Calculated properties

formula	space group	system	method	remark	result
the reaction HCOOH* → HCOO* + H* on Mo(321) precovered with 2.7 CH2CHCH2 per nm²	-	1.11 nm² cell	harmonic transition-state theory on RPBE//rev-vdW-DF2	any barrier to entering the layer is left out	log10 of the reactive uptake coefficient at 300 °C, excluding site blocking by the layer -2.4
α-aluminum oxide	-	Cu interstitial, N↑ − N↓ equivalent to 1 μB at q = 0 and 0 μB at q = -1, higher-lying local minimum at q = 0	HSE	one charge is never the lowest (negative U); one vibration describes it poorly; such values missed their lab check	Huang–Rhys factor on the q = 0 potential energy surface, starting from the q = -1 structure 61; effective vibrational energy ħΩ of the charge 0 state along the 0/-1 configuration coordinate 33 meV; Huang–Rhys factor on the q = -1 potential energy surface, starting from the q = 0 structure 34; effective vibrational energy ħΩ of the charge -1 state along the 0/-1 configuration coordinate 49 meV; emission linewidth at 0 K for hole capture by the -1 charge state 0.68 eV
Al(C2H5)2Cl on Al-terminated Ni2Al3(10-11)	-	-	optB88-vdW//rev-vdW-DF2	the same calculation in rev-vdW-DF2 missed its lab check	adsorption energy E_ads (negative = bound) -1.96 eV; formation energy relative to Al(s), CH4(g), HCl(g) and H2(g) -0.46 eV
O vacancy near the interface of monoclinic HfO2 with its (001) face on amorphous SiO2	-	depth in a-SiO2 = 2.0 Å, relative to interface 1	r²SCAN	one site in one model; a metastable level in HSE06; a nearby site is lower; a lower state of another sort isn't counted; the same calculation in HSE06 missed its lab check	ε(+1/0) − E_VBM (monoclinic HfO2) 3.29 eV
2H-molybdenum diselenide	P6_3/mmc, no. 194	Ca atom occupying a Mo lattice site	r²SCAN+rVV10 with HSE06 band edges	-	zero-phonon line for hole capture in charge state -2 0.89 eV; E_rel (h⁺ capture at q = -2) 0.04 eV; emission linewidth at 300 K for hole capture by the -2 charge state 0.11 eV
zinc blende gallium arsenide	F-43m, no. 216	H-As pair (H_i–As_Ga), charge 0, spin 1/2, about C3v symmetry, nucleus: H with 1 As at 1.56 Å, part of the defect, 2.83 Å from the atom with the most spin	HSE	this charge is never the stable one	¹H principal hyperfine coupling constant (smallest in magnitude) -7.15 MHz; intermediate-magnitude principal value of the ¹H hyperfine tensor -9.16 MHz; strongest principal component of the ¹H hyperfine interaction -9.16 MHz
elementary step *SiBr2I2 → *SiBrI2 + *Br on tetragonal-phase MoSi2(110) with mixed Mo/Si termination	-	-	harmonic transition-state theory on optB88-vdW//rev-vdW-DF2	the same calculation in rev-vdW-DF2 missed its lab check on barriers; the barrier may be too low, as DFT didn't follow the whole path	log10(k1/s⁻¹), forward step, T = 200 °C 10.0; log10(k1/s⁻¹), forward step, T = 300 °C 10.4; log10(k1/s⁻¹), forward step, T = 400 °C 10.7; log₁₀(k_−1/s⁻¹), reverse step, per site with θ = 1 for each reacting adsorbate, T = 300 °C 3.4; log10 of the probability of reaction per surface impingement from the gas at 300 °C 0.0
amorphous In-Ga-Zn-O (In:Ga:Zn = 1:4:1)	-	Ga atom (bonded to 5 O; to 4 O without the defect; 2.47 Å from the defect) at interstitial H (charge -1; as a hydroxyl; nearest metals Ga at 2.5 Å, Zn at 2.5 Å, Ga at 2.5 Å, Ga at 2.5 Å and Ga at 2.7 Å)	LAK on r²SCAN geometries	such values missed their lab check; a learned potential made the glass; metals trap two of the electrons, and in HSE06 such forms are almost never as stable as charge +1; includes a lasting rearrangement of the glass	⁷¹Ga quadrupole coupling constant (C_Q) -5.6 MHz
thermal (plasma-free) ALD of W on W(110), WCl6 + N2H4 chemistry	-	doses: 10 Pa for 2 s then 100 Pa for 10 s, with 5 s purges	a mean-field microkinetic model on rev-vdW-DF2 (worse than guessing on published processes)	this model missed its lab check; saturation is unsure, as dense layers rebuild the surface; no growth of W, with solid WCl4 favoured; that may be false, as this functional puts deposition too far uphill	net growth per cycle (GPC) of W at 100 °C 0.00 atoms/nm²
a-InGaO (In:Ga = 3:1)	-	In atom (bonded to 5 O; to 6 O without the defect; 2.26 Å from the defect) at an O vacancy (charge 0; the missing O was bonded to 3 In; nearest metals In at 1.6 Å, In at 1.8 Å, In at 2.3 Å, Ga at 3.6 Å and In at 3.8 Å)	r²SCAN	such values missed their lab check, which had only other elements; a learned potential made the glass	C_Q(¹¹⁵In) 200 MHz; EFG asymmetry parameter η 0.58
gaseous SnH3(CF3)	-	name: trihydrido(trifluoromethyl)tin	binary-encounter-Bethe (BEB) theory on G0W0 levels//ωB97X-D3(BJ)	not checked against measurements	E(σ_max) for electron-impact ionization 88 eV
reaction Ru(C6H6)(chd)* → Ru(chd)* + C6H6* on Ru(10-15) precovered with 1.2 chd per nm²	-	1.69 nm² cell, chd: 1,3-cyclohexadiene	harmonic transition-state theory on r²SCAN+rVV10//rev-vdW-DF2	the same calculation in rev-vdW-DF2 missed its lab check on clean surfaces' barriers; DFT didn't follow the whole path; may be too fast, as any rise to the separated fragments isn't counted	log10 of the reactive uptake coefficient at 300 °C, excluding site blocking by the layer 0.0